DFT results

r2SCAN+rVV10 run on SiMe3Cl adsorbed on bare Si(111), with adatoms and rest atoms (2×2), coverage 0.65 per nm², intact (remark: this method missed its lab check; at best metastable, as a reacted form is lower in r2SCAN+rVV10) finished: E_ads (negative for stable adsorption) = -0.46 eV
RPBE//rev-vdW-DF2 run on SiHCl3 adsorbed on Si-terminated Mo3Si(110) precovered with 17.7 Mo per nm², 1.35 nm² cell (remark: the same calculation in rev-vdW-DF2 missed its lab check on clean surfaces; an adsorbed state may be short-lived; it may split as it lands) finished: adsorption energy (negative values indicate binding) = -0.31 eV, change in adsorption energy relative to the clean surface (positive = weaker binding) = -0.51 eV